Calculated properties

Within PBE0@PBE, Sr2HfSnO6 (P4/mmm) (under 6 GPa pressure) is found to have a computed energy band gap of 6.56 eV.
Ti2W3 (Fmmm) (-1.5% equibiaxial strain in (010)) was studied in PBE, where its computed energy band gap equals 0.00 eV.